{"formula": "CaV2O6", "sg": "C2/m", "xc": "r²SCAN", "minimum distance from V to its nearest neighbors [Å]": 1.632, "distance from V to its farthest first-shell neighbor [Å]": 1.985}
{"formula": "FeV2S6", "sg": "C2/m", "xc": "r²SCAN+D3(BJ)", "minimum distance from V to its nearest neighbors [Å]": 2.177, "distance from V to its farthest first-shell neighbor [Å]": 2.482}
{"formula": "V2Ti3Si4", "sg": "P21/c", "xc": "r²SCAN", "minimum distance from V to its nearest neighbors [Å]": 2.551, "distance from V to its farthest first-shell neighbor [Å]": 2.709}
{"formula": "NiVO4", "sg": "C2/m", "xc": "r²SCAN", "minimum distance from V to its nearest neighbors [Å]": 1.623, "distance from V to its farthest first-shell neighbor [Å]": 1.696}